DFT results

cobalt aluminum silicide Co4Al3Si [Im-3m, #229] by r²SCAN -> crystallographic density D_x 6.476 g cm⁻³, mean nearest-neighbour (NN) spacing 2.430 Å, unit-cell edge length a 5.612 Å, average nearest-neighbor distance around Si (CN = 8) 2.430 Å, average nearest-neighbor distance around Al (CN = 8) 2.430 Å
intermetallic Ti6MoSn [Pm-3, #200] by r²SCAN -> crystallographic density D_x 6.041 g cm⁻³, mean nearest-neighbour (NN) spacing 2.587 Å, unit-cell edge length a 5.167 Å, average distance from the Ti site to its 14 nearest neighbors 3.003 Å
Sr3MgO [Pm-3m] by PBEsol -> crystallographic density D_x 3.487 g cm⁻³, mean nearest-neighbour (NN) spacing 2.840 Å, unit-cell edge length a 5.246 Å, average distance from the Sr site to its 2 nearest neighbors 2.623 Å
Pr2Mn4Si3Ge [Amm2, #38] by PBEsol -> crystallographic density D_x 6.946 g cm⁻³, mean nearest-neighbour (NN) spacing 2.480 Å, unit-cell edge length a 5.531 Å, lattice parameter b 5.530 Å, c lattice constant 10.29 Å, average nearest-neighbor distance around Si (CN = 5) 2.376 Å
intermetallic MoCo2 [Cmcm, #63] by r²SCAN -> crystallographic density D_x 10.07 g cm⁻³, mean nearest-neighbour (NN) spacing 2.524 Å, unit-cell edge length a 2.595 Å, lattice parameter b 13.26 Å, c lattice constant 4.101 Å, average distance from the Co site to its 12 nearest neighbors 2.552 Å
zirconium telluride Zr3Te [Pm-3n, #223] by r²SCAN -> crystallographic density D_x 7.569 g cm⁻³, mean nearest-neighbour (NN) spacing 2.885 Å, unit-cell edge length a 5.605 Å, average distance from the Zr site to its 14 nearest neighbors 3.257 Å
calcium magnesium bismuth arsenide CaMg2BiAs [P3m1, #156] by r²SCAN -> crystallographic density D_x 4.659 g cm⁻³, mean nearest-neighbour (NN) spacing 2.822 Å, unit-cell edge length a 4.545 Å, c lattice constant 7.425 Å, average distance from the Bi site to its 4 nearest neighbors 2.871 Å
Pt5InAl4 [P4/mmm] by r²SCAN -> crystallographic density D_x 13.16 g cm⁻³, mean nearest-neighbour (NN) spacing 2.645 Å, unit-cell edge length a 3.146 Å, c lattice constant 15.28 Å, average distance from the Pt site to its first coordination shell 2.781 Å
Pd2CuAl3 [P4/mmm] by r²SCAN -> crystallographic density D_x 7.173 g cm⁻³, mean nearest-neighbour (NN) spacing 2.608 Å, unit-cell edge length a 3.047 Å, c lattice constant 8.912 Å, average distance from the Cu site to its 8 nearest neighbors 2.589 Å
hafnium titanium niobium carbide HfTiNbC3 [I4mm, #107] by r²SCAN -> crystallographic density D_x 8.678 g cm⁻³, mean nearest-neighbour (NN) spacing 2.186 Å, unit-cell edge length a 3.182 Å, c lattice constant 13.43 Å, average distance from the Ti site to its 6 nearest neighbors 2.233 Å
Zr4Ni4AlGaSb2 [I-4, #82] by HSE06 -> crystallographic density D_x 7.248 g cm⁻³, mean nearest-neighbour (NN) spacing 2.562 Å, unit-cell edge length a 5.994 Å, c lattice constant 11.99 Å, average nearest-neighbor distance around Ga (CN = 10) 2.823 Å, average nearest-neighbor distance around Al (CN = 10) 2.816 Å
intermetallic YAuAgAl [F-43m, #216] by r²SCAN -> crystallographic density D_x 8.943 g cm⁻³, mean nearest-neighbour (NN) spacing 2.938 Å, unit-cell edge length a 6.786 Å, average distance from the Al site to its 8 nearest neighbors 2.938 Å
BSe [Fmm2] by r²SCAN+rVV10 -> crystallographic density D_x 4.518 g cm⁻³, mean nearest-neighbour (NN) spacing 1.900 Å, unit-cell edge length a 3.241 Å, lattice parameter b 14.53 Å, c lattice constant 5.604 Å, minimum distance from B to any other atom 1.710 Å
AgZr2Al [P4/mmm] by r²SCAN -> crystallographic density D_x 6.805 g cm⁻³, mean nearest-neighbour (NN) spacing 2.976 Å, unit-cell edge length a 3.066 Å, c lattice constant 8.238 Å, average distance from the Ag site to its 12 nearest neighbors 3.035 Å
lanthanum copper selenide LaCuSe2 [Pmma, #51] by r²SCAN -> crystallographic density D_x 5.423 g cm⁻³, mean nearest-neighbour (NN) spacing 2.646 Å, unit-cell edge length a 6.047 Å, lattice parameter b 6.011 Å, c lattice constant 6.072 Å, average distance from the Se site to its first coordination shell 2.781 Å [lab value: LaCuSe2 (monoclinic, P21/c): density 6.65 g/cm³ (X-ray)]
intermetallic PtPd [P6_3/mmc, #194] by r²SCAN -> crystallographic density D_x 16.60 g cm⁻³, mean nearest-neighbour (NN) spacing 2.757 Å, unit-cell edge length a 2.757 Å, c lattice constant 9.166 Å, average distance from the Pd site to its 12 nearest neighbors 2.774 Å
cadmium hafnium nitride CdHfN2 [R-3m, #166] by r²SCAN -> crystallographic density D_x 8.899 g cm⁻³, mean nearest-neighbour (NN) spacing 2.076 Å, unit-cell edge length a 3.330 Å, c lattice constant 18.59 Å, average distance from the Cd site to its 2 nearest neighbors 2.036 Å
Ti2N2S [I4/mmm, #139] by r²SCAN -> crystallographic density D_x 3.111 g cm⁻³, mean nearest-neighbour (NN) spacing 2.051 Å, unit-cell edge length a 3.785 Å, c lattice constant 11.61 Å, average distance from the Ti site to its 5 nearest neighbors 2.051 Å
TiHgSe2 [R3m] by PBEsol -> crystallographic density D_x 7.422 g cm⁻³, mean nearest-neighbour (NN) spacing 2.754 Å, unit-cell edge length a 3.442 Å, c lattice constant 26.59 Å, average distance from the Ti site to its 6 nearest neighbors 2.531 Å
Cu2Ga2SeS3 [C2] by r²SCAN -> crystallographic density D_x 4.737 g cm⁻³, mean nearest-neighbour (NN) spacing 2.304 Å, unit-cell edge length a 11.93 Å, lattice parameter b 5.380 Å, c lattice constant 5.400 Å, conventional unit cell angle β 116.7 degrees
AuCNS [R3m, #160] by HSE06 -> crystallographic density D_x 4.823 g cm⁻³, mean nearest-neighbour (NN) spacing 1.527 Å, unit-cell edge length a 4.185 Å, c lattice constant 17.37 Å, average distance from the Au site to its first coordination shell 2.135 Å
BaGa2S2Se2 [Cccm] by r²SCAN -> crystallographic density D_x 4.255 g cm⁻³, mean nearest-neighbour (NN) spacing 2.469 Å, unit-cell edge length a 6.179 Å, lattice parameter b 11.28 Å, c lattice constant 11.17 Å, average distance from the Ga site to its 4 nearest neighbors 2.360 Å
Ge [Cmcm] by r²SCAN -> crystallographic density D_x 4.897 g cm⁻³, mean nearest-neighbour (NN) spacing 2.442 Å, unit-cell edge length a 4.008 Å, lattice parameter b 11.17 Å, c lattice constant 13.21 Å, average distance from the Ge site to its 4 nearest neighbors 2.462 Å [lab value: Ge (Fd-3m): density 5.323 g/cm³ (at STP)]
copper gallium bismuth oxide Cu2GaBiO6 [R3, #146] by r²SCAN -> crystallographic density D_x 7.703 g cm⁻³, mean nearest-neighbour (NN) spacing 1.992 Å, unit-cell edge length a 5.204 Å, c lattice constant 13.84 Å, average distance from the Cu site to its 6 nearest neighbors 2.010 Å
beryllium tin lead antimonide Be2SnPbSb4 [I-4, #82] by r²SCAN -> crystallographic density D_x 6.000 g cm⁻³, mean nearest-neighbour (NN) spacing 2.565 Å, unit-cell edge length a 6.114 Å, c lattice constant 12.30 Å, average nearest-neighbor distance around Sn (CN = 4) 2.836 Å, average nearest-neighbor distance around Pb (CN = 4) 2.907 Å
SrMg6Al2 [P4/mmm] by r²SCAN -> crystallographic density D_x 2.185 g cm⁻³, mean nearest-neighbour (NN) spacing 2.934 Å, unit-cell edge length a 4.603 Å, c lattice constant 10.31 Å, average distance from the Sr site to its 16 nearest neighbors 3.630 Å
intermetallic CoIrNi4Cu2 [I4/mmm, #139] by r²SCAN -> crystallographic density D_x 11.25 g cm⁻³, mean nearest-neighbour (NN) spacing 2.499 Å, unit-cell edge length a 3.592 Å, c lattice constant 14.03 Å, average nearest-neighbor distance around Co (CN = 12) 2.529 Å, average nearest-neighbor distance around Ir (CN = 12) 2.529 Å
potassium calcium bismuth arsenide K4Ca4Bi3As [I4mm, #107] by r²SCAN -> crystallographic density D_x 3.609 g cm⁻³, mean nearest-neighbour (NN) spacing 3.218 Å, unit-cell edge length a 7.533 Å, c lattice constant 16.52 Å, average nearest-neighbor distance around As (CN = 5) 3.092 Å, average nearest-neighbor distance around Bi (CN = 5) 3.273 Å
Cd4S2TeSe [I-4m2] by r²SCAN -> crystallographic density D_x 6.508 g cm⁻³, mean nearest-neighbour (NN) spacing 2.726 Å, unit-cell edge length a 5.702 Å, c lattice constant 11.30 Å, average nearest-neighbor distance around Se (CN = 6) 2.880 Å, average nearest-neighbor distance around Te (CN = 6) 2.906 Å
NbMoRhAl5 [Pmm2] by r²SCAN -> crystallographic density D_x 5.848 g cm⁻³, mean nearest-neighbour (NN) spacing 2.647 Å, unit-cell edge length a 3.673 Å, lattice parameter b 3.791 Å, c lattice constant 8.701 Å, average distance from the Rh site to its 12 nearest neighbors 2.759 Å
Y2B3C [Imm2] by r²SCAN -> crystallographic density D_x 5.420 g cm⁻³, mean nearest-neighbour (NN) spacing 2.088 Å, unit-cell edge length a 3.167 Å, lattice parameter b 7.840 Å, c lattice constant 5.484 Å, average nearest-neighbor distance around B (CN = 3) 1.835 Å
CdTe [R3m] by r²SCAN -> crystallographic density D_x 5.650 g cm⁻³, mean nearest-neighbour (NN) spacing 2.840 Å, unit-cell edge length a 4.635 Å, c lattice constant 45.49 Å, average distance from the Te site to its 4 nearest neighbors 2.840 Å [lab value: CdTe (cubic, F-43m): density 5.857 g/cm³ (298 K, X-ray cell volume)]